LDA gives Mo substituting for Ge in L12 Ni3Ge (Pm-3m) (25% Mo) an electronic DOS in a window of about ±0.4 eV centered on the Fermi energy of 0.701 states/eV per atom.
PBEsol+SOC gives neutral hydrogen in an interstitial position (H_i) in CaPdSeO6 (P312) (27-atom cell) a total spin moment per cell of 0.995 Bohr magnetons, a highest spin moment of any atom of 0.547 Bohr magnetons and a largest magnitude of the atomic orbital moment μL of 0.071 Bohr magnetons.